crystal, space group, method, C44 [GPa], Voigt-Reuss-Hill Poisson ratio ν_VRH, isotropic aggregate VP [km/s], isotropic aggregate VS [km/s], elastic-constant Debye temperature TD [K]
Ag2IrPt, "P4/mmm, #123", PET-OMat-S (machine-learned potential), 46.43, 0.384, 3.767, 1.634, 216.8
ZrHfNb2N4, P-6m2, PET-OMAD-S (machine-learned potential), 127.6, 0.276, 6.790, 3.775, 563.4